First-principles data

We ran MS-B86bl on Ni₂In₃ (space group P3̄m1) and found that its density of electronic states g(E) within roughly 0.4 eV on either side of the Fermi level is 0.346 states/eV per atom.
When LaPd4Al2 (space group I4/mmm) is calculated with PBEsol, the enthalpy of formation is -0.84 eV atom⁻¹.
When Pt₄Ni₅ (space group C2/m) is calculated with r2SCAN, the a-axis lattice constant is 8.353 Å, the cell length b is 3.690 Å, the c-axis lattice parameter is 7.972 Å, the ρ is 15.35 g/cm³, the mean nearest-neighbor separation is 2.575 Å and the conventional unit-cell parameter β is 109.0 °.
We ran HSE06 on Sc₃Cu₆Ga₅ (space group C2/m) and found that its density of electronic states g(E) within roughly 0.4 eV on either side of the Fermi level is 0.387 states/eV per atom.
We ran EAM (force field) on CoPt₄Ni₄ (space group I4/mmm) and found that its elastic stiffness coefficient c44 is 83.76 GPa, its νH is 0.376, its polycrystalline longitudinal sound velocity is 4.232 km/s, its polycrystalline transverse sound velocity is 1.884 km/s and its elastic Debye temperature θD is 273.3 K.
When a sheet of Mo₅S₆Se₄ (space group Cm) (1L) is calculated with HSE06+D3(BJ) (remark: doubtful: it includes the strain energy of another functional's geometry), the enthalpy of formation is -0.79 eV atom⁻¹.
When substitutional platinum on the nickel site (PtNi) (site 2 of 3) in Fe₂Pd₃Ni₃ (space group Pmmm) (1/12 substitution) is calculated with r2SCAN, the density of electronic states g(E) within roughly 0.4 eV on either side of the Fermi level is 0.650 states/eV per atom, the spin polarisation in the vicinity of the Fermi level is -61.39 %, the net spin magnetisation per cell is 39.91 μB and the largest local magnetic moment (spin contribution) is 3.445 μB.
When a (010)-oriented InAl₂N₃ surface (space group Cc) (9.7-Å-thick slab) is calculated with HSE06, the ionisation energy is 5.82 eV.
We ran r²SCAN+D3(BJ) on a sheet of HfZrVS₆ (space group Cm) (1L) and found that its ionisation energy is 6.42 eV.
When a (100)-oriented NbW₂Mo₄ surface (space group Fmmm) (4.7-Å-thick slab) is calculated with PBEsol, the specific surface energy is 3.64 J/m².
When substitutional strontium on the lanthanum site (SrLa) (next to 4 Al and 4 Mg) in MgLa₃Al₂ (space group P3̄m1) (1/18 substitution) is calculated with r2SCAN, the substitutional energy is 0.51 eV.
When a (101̄0)-oriented NbIrCo surface (space group P6₃/mmc) (10.9-Å-thick slab) is calculated with MS-PBEl, the workfunction is 3.54 eV.